At the DD-r2SCAN level, Ag incorporated on the Hf sublattice in HfZrO4 [Pc] (net spin 0 μB at charge -1 and 1 μB at charge -2) (remark: such values missed their lab check) shows a relaxation energy (charge -1, from the geometry of charge -2) of 1.02 eV, a Huang Rhys factor (charge -1, from the geometry of charge -2) of 21, an effective phonon energy (charge -1, along the -1/-2 configuration coordinate) of 42 meV, a relaxation energy (charge -2, from the geometry of charge -1) of 1.17 eV, a Huang Rhys factor (charge -2, from the geometry of charge -1) of 25 and an effective phonon energy (charge -2, along the -1/-2 configuration coordinate) of 42 meV.
According to HSE06, Te incorporated on the O sublattice in bixbyite In2O3 [Ia-3] (net spin 1 μB at charge +1 and 0 μB at charge 0) (remark: one charge is never the lowest (negative U); such values missed their lab check) has a relaxation energy (charge +1, from the geometry of charge 0) of 1.01 eV, a Huang Rhys factor (charge +1, from the geometry of charge 0) of 56, an effective phonon energy (charge +1, along the +1/0 configuration coordinate) of 15 meV, a relaxation energy (charge 0, from the geometry of charge +1) of 0.92 eV, a Huang Rhys factor (charge 0, from the geometry of charge +1) of 50 and an effective phonon energy (charge 0, along the +1/0 configuration coordinate) of 15 meV.
At the HISS level, C on N's site next to a vacancy of N in β-Si3N4 [P63/m] (on the N site with 3 Si neighbours at a mean 1.73 Å and the N site with 3 Si neighbours at a mean 1.74 Å, net spin 0 μB at charge 0 and 1 μB at charge -1) (remark: such values missed their lab check) shows a relaxation energy (charge 0, from the geometry of charge -1) of 1.31 eV and a relaxation energy (charge -1, from the geometry of charge 0) of 1.73 eV.
At the HSE06 level, Ga incorporated on the Al sublattice paired with a H interstitial in sapphire (Al2O3) (net spin 0 μB at charge +1 and 1 μB at charge 0, in a metastable form at charge 0) (remark: one charge is never the lowest (negative U); such values missed their lab check) shows a relaxation energy (charge +1, from the geometry of charge 0) of 1.91 eV, a Huang Rhys factor (charge +1, from the geometry of charge 0) of 31, an effective phonon energy (charge +1, along the +1/0 configuration coordinate) of 55 meV, an effective phonon energy (charge 0, along the +1/0 configuration coordinate) of 50 meV and an emission width at 0 K (hole capture at charge 0) of 0.75 eV.
According to DD-r2SCAN, a Ge vacancy defect in α-quartz GeO2 (net spin 1 μB at charge -3 and 0 μB at charge -4) (remark: one charge is never the lowest (negative U); an unsure charge correction; such values missed their lab check) has a relaxation energy (charge -3, from the geometry of charge -4) of 2.77 eV and a relaxation energy (charge -4, from the geometry of charge -3) of 1.53 eV.
At the r2SCAN level, Pt incorporated on the Zn sublattice in ZnO (net spin 1 μB at charge +1 and 0 μB at charge 0) (remark: the spin is unsure; such values missed their lab check) shows a relaxation energy (charge +1, from the geometry of charge 0) of 0.86 eV, a Huang Rhys factor (charge +1, from the geometry of charge 0) of 26, an effective phonon energy (charge +1, along the +1/0 configuration coordinate) of 28 meV, a relaxation energy (charge 0, from the geometry of charge +1) of 0.79 eV, a Huang Rhys factor (charge 0, from the geometry of charge +1) of 31 and an effective phonon energy (charge 0, along the +1/0 configuration coordinate) of 20 meV.
At the HISS level, a substitutional As impurity paired with a native Si interstitial in Si (net spin 1 μB at charge +2 and 0 μB at charge +1, in a metastable form at charge +1) (remark: one charge is never the lowest (negative U); it has rearranged away from the named sites; the pair isn't bound at some charges; such values missed their lab check) shows a relaxation energy (charge +2, from the geometry of charge +1) of 0.32 eV, a Huang Rhys factor (charge +2, from the geometry of charge +1) of 15, an effective phonon energy (charge +2, along the +2/+1 configuration coordinate) of 21 meV, a relaxation energy (charge +1, from the geometry of charge +2) of 0.23 eV, a Huang Rhys factor (charge +1, from the geometry of charge +2) of 14 and an effective phonon energy (charge +1, along the +2/+1 configuration coordinate) of 16 meV.
At the r2SCAN level, Co on La's site in hexagonal La2O3 [P-3m1] (net spin 6 μB at charge +2 and 5 μB at charge +1) (remark: the same atoms are lower as another defect; the spin is unsure; one charge would lose its carrier to a band; from an extrapolated curve; such values missed their lab check) shows a relaxation energy (charge +2, from the geometry of charge +1) of 0.70 eV and a Huang Rhys factor (charge +2, from the geometry of charge +1) of 28.
At the DD-r2SCAN level, Zn incorporated on the B sublattice in c-BN (net spin 1 μB at charge 0 and 0 μB at charge -1) (remark: such values missed their lab check) shows a relaxation energy (charge 0, from the geometry of charge -1) of 0.39 eV, a Huang Rhys factor (charge 0, from the geometry of charge -1) of 3.7, an effective phonon energy (charge 0, along the 0/-1 configuration coordinate) of 87 meV, a relaxation energy (charge -1, from the geometry of charge 0) of 0.45 eV, a Huang Rhys factor (charge -1, from the geometry of charge 0) of 4.0 and an effective phonon energy (charge -1, along the 0/-1 configuration coordinate) of 98 meV.
At the HSE06 level, Ta incorporated on the Zr sublattice in monoclinic ZrO2 [P2_1/c] (net spin 0 μB at charge +1 and 1 μB at charge 0) (remark: from an extrapolated curve; such values missed their lab check) shows a relaxation energy (charge 0, from the geometry of charge +1) of 0.75 eV and a Huang Rhys factor (charge 0, from the geometry of charge +1) of 12.
According to r2SCAN, W incorporated on the Si sublattice in beta-SiC (net spin 1 μB at charge +1 and 2 μB at charge 0) (remark: such values missed their lab check) has a relaxation energy (charge +1, from the geometry of charge 0) of 0.29 eV, a Huang Rhys factor (charge +1, from the geometry of charge 0) of 3.4, an effective phonon energy (charge +1, along the +1/0 configuration coordinate) of 76 meV, a relaxation energy (charge 0, from the geometry of charge +1) of 0.27 eV, a Huang Rhys factor (charge 0, from the geometry of charge +1) of 3.3 and an effective phonon energy (charge 0, along the +1/0 configuration coordinate) of 74 meV.
At the r2SCAN with HSE06 band edges level, I incorporated on the As sublattice in cubic BAs (remark: unreliable, as a larger cell changes the relaxation energy greatly) shows a relaxation energy (electron capture at charge +2) of 0.26 eV and a mean phonon energy (electron capture at charge +2) of 59 meV.